Task: estimate the EAM (force field) result for NiPd2Fe (space group P4/mmm, No. 123) (biaxial ε∥ = -1%, (001) plane).
Answer: energy relative to the unstrained cell 0.942 meV/atom and mean in-plane stress, positive in tension -1.212 GPa

Q: What does HSE06 hybrid DFT give for V15Co (space group Cmmm)?
A: The density of states within about 0.4 eV of the Fermi level is 1.054 states/eV per atom.

Q: What does SevenNet-l3i5 (machine-learned potential) give for LiCuPb2Cl6 (space group R3, No. 146) (remark: without LO-TO splitting)?
A: The top optical phonon is 259 cm⁻¹.

Task: estimate the r2SCAN meta-GGA result for Sc5BiSe4 (space group Immm, No. 71).
Answer: bulk modulus 81 GPa

Task: estimate the rVV10 result for PuRh2Si2 (space group I4/mmm, No. 139) (biaxial ε∥ = +1%, (100) plane) (remark: not the ground state).
Answer: density of states within about 0.2 eV of the Fermi level 1.176 states/eV per atom, spin polarisation near the Fermi level 62.69 % and largest spin moment on one atom 5.022 μB

Task: estimate the SG4 result for Ta5Sn3 (space group I4/mcm, No. 140) (remark: doubtful: the average over energy may be far from the value at the Fermi level itself, and can even change the other way).
Answer: density of states within about 0.4 eV of the Fermi level 0.573 states/eV per atom

Task: estimate the HSEsol result for Hf8Cr (space group I4/mmm).
Answer: calculated band gap 0.00 eV

Task: estimate the HSE06 hybrid DFT result for PdCu2In2 (space group R-3m).
Answer: bulk modulus 106 GPa

Task: estimate the HSE06 hybrid DFT result for PbGeSi (space group P-3m1, No. 164).
Answer: density of states within about 0.2 eV of the Fermi level 0.364 states/eV per atom

Q: What does DFT (PBEsol) give for CrPt2In (space group P4/mmm)?
A: The volume is 15.8 Å³ per atom.

Task: estimate the rev-vdW-DF2 result for Ba2CoO2Cl2 (space group I4/mmm, No. 139) (cell parameters taken from Sr2CoO2Cl2).
Answer: net moment 0.32 μB per atom

Task: estimate the SCAN result for Eu2AuGe (space group Fm-3m, No. 225) (strained +2.25% in shear between [001] and [110]).
Answer: density of states within about 0.2 eV of the Fermi level 2.386 states/eV per atom, mean Fermi velocity 1.032 10⁵ m/s, spin polarisation near the Fermi level 89.83 % and largest spin moment on one atom 6.546 μB

Q: What does PBEsol+DMFT give for NbWSe5 (space group P2_1/m, No. 11)?
A: The largest lasting moment of a d shell in the paramagnet is 0.122 μB, the largest instantaneous moment of a d shell is 1.684 μB and the mass enhancement of the quasiparticles is 1.076.

Q: What does SevenNet-l3i5+D3(BJ) (machine-learned potential) give for Sn3SiO8 (space group C222) (remark: without LO-TO splitting)?
A: The top optical phonon is 834 cm⁻¹.

Task: estimate the DFT (PBEsol) result for FeIr3 (space group Pm-3m, No. 221) (uniaxially strained by +2.25% along [110]).
Answer: density of states within about 0.4 eV of the Fermi level 1.111 states/eV per atom, largest spin moment on one atom 2.327 μB, energy relative to the unstrained cell 9.663 meV/atom and uniaxial stress, positive in tension 9.977 GPa

Q: What does r2SCAN meta-GGA give for Sc4IrCu3 (space group I4/mmm, No. 139) (I4/mmm-type order, 42% pairs of dissimilar atoms)?
A: The calculated band gap is 0.00 eV.